DFT results

Crystal & Case & Functional & Result \\
\hline
pre-reaction complex of the gas-phase reaction MoOCl₄ + SiH₃OH → MoO(OSiH₃)Cl₃ + HCl & singlet; second reactant: a molecular model of a lone silanol, in its smallest model; surface modeled: silica & ωB97X-D3(BJ) & H–Cl separation for the bond created by the reaction 2.66 Å; Mayer bond order of the H–Cl bond formed in the reaction 0.00 \\
TS of the protolysis WOCl₄(g) + CH₃OH(g) → WO(CH₃O)Cl₃(g) + HCl(g) & reaction path with spin multiplicity 1 & ωB97X-D3(BJ) & forming H–Cl bond length 1.50 Å; Mayer bond order of the incipient H···Cl bond 0.59 \\
the gas-phase reaction HCl + Si(NH2)(OSiH3)3 → NH3 + SiCl(OSiH3)3 & second reactant: a molecular model of an amino group on oxide; surface modeled: silicon oxynitride & ωB97X-D3(BJ) & bond length r(H–Cl) (reactant 1, reacting bond) 1.28 Å; first-reactant Mayer bond order for the H–Cl bond that undergoes reaction 0.99; length of the reacting Si–N bond in the second reactant 1.70 Å; MBO(Si–N) for the reacting bond in the second reactant 1.31; Hirshfeld atomic charge of Si at the reaction center in reactant 2 0.58 e \\
pre-reactive complex for the protonolysis reaction PtCl₂(CO)₂ + HCOOH → Pt(HCOO)Cl(CO)₂ + HCl in the gas phase & 2S+1 = 1 & ωB97X-D3(BJ) & H–Cl separation for the bond created by the reaction 2.23 Å; Mayer bond order of the H–Cl bond formed in the reaction 0.11 \\
TS of the protolysis RhCl(PF₃)₂(g) + HCOOH(g) → Rh(HCOO)(PF₃)₂(g) + HCl(g) & reaction path with spin multiplicity 1 & ωB97X-D3(BJ) & forming H–Cl bond length 1.40 Å; Mayer bond order of the incipient H···Cl bond 0.73 \\
saddle point for the gas-phase AlCl₃ + SiHCl₃ → Al(SiCl₃)Cl₂ + HCl silylation reaction & reaction path with spin multiplicity 1 & ωB97X-D3(BJ) & forming H–Cl bond length 1.47 Å; Mayer bond order of the incipient H···Cl bond 0.53 \\
the reactant complex of the gas-phase protolysis RhCl(CO)2 + HN(CH3)2 → Rh(N(CH3)2)(CO)2 + HCl & singlet & ωB97X-D3(BJ) & H–Cl separation for the bond created by the reaction 2.39 Å; Mayer bond order of the H–Cl bond formed in the reaction 0.07 \\
TS of the protolysis SiHCl₃(g) + CH₃CH(CH₃)OH(g) → SiHCl₂OCH(CH₃)₂(g) + HCl(g) & reaction path with spin multiplicity 1 & ωB97X-D3(BJ) & forming H–Cl bond length 1.74 Å; Mayer bond order of the incipient H···Cl bond 0.36 \\
TS of the protolysis SiHCl₃(g) + CH₃OH(g) → SiHCl₂OCH₃(g) + HCl(g) & reaction path with spin multiplicity 1 & ωB97X-D3(BJ) & forming H–Cl bond length 1.72 Å; Mayer bond order of the incipient H···Cl bond 0.37 \\
the transition state of the gas-phase protolysis SiH2Cl2 + N2H4 → SiH2ClNHNH2 + HCl & singlet path & ωB97X-D3(BJ) & forming H–Cl bond length 1.63 Å; Mayer bond order of the incipient H···Cl bond 0.50 \\
pre-reactive complex for the protonolysis reaction IrCl₃ + HI → IrCl₂I + HCl in the gas phase & triplet state & ωB97X-D3(BJ) & H–Cl separation for the bond created by the reaction 2.95 Å; Mayer bond order of the H–Cl bond formed in the reaction 0.00 \\
gas-phase complex formed between AlCl₃ and (CH₃)₂NNH₂ before protolysis releases HCl and leaves Al(CH₃N(CH₃)NH)Cl₂ & 2S+1 = 1 & ωB97X-D3(BJ) & H–Cl separation for the bond created by the reaction 2.77 Å; Mayer bond order of the H–Cl bond formed in the reaction 0.03 \\